Pb$_3$CdSSe$_3$, neutral $\mathrm{Se_{S}}$ in a sheet, 32-atom cell by HISS -> calculated largest energy gap near the Fermi level 1.828 eV, calculated occupied-unoccupied gap 1.828 eV
RhNi2Zn3 (space group P4/mmm), Co substituting for Ni, 1 in 8 by r2SCAN -> DOS within ~0.4 eV of E$_F$ 0.426 states/eV per atom
ordered BaSe$_{0.6}$S$_{0.2}$Te$_{0.2}$ (space group No. 8) by r2SCAN -> average volume per atom 37.4 A^3/atom
PbCdOCl$_2$(010) (space group No. 14), 12.0 Å film by BEEF-vdW (remark: doubtful: it includes the strain energy of another functional's geometry) -> γ$_{surf}$ 0.20 J/m²